{"formula": "solution-phase (water) oxidation of the Si-C bond of Si(OH)₂F-CH₃, a low-k organosilicate cluster model, by ethaneperoxoic acid", "case": "3 further explicit waters, etchant at 1 mol/L, an alternative to the lowest path found, multistep oxidation", "xc": "PBE0-D3(BJ)/SMD//B3LYP-D4", "remark": "this method missed its lab check", "effective activation Gibbs energy at 25 °C (maximum rise above the lowest preceding minimum, reactants included) [kJ/mol]": 133.0}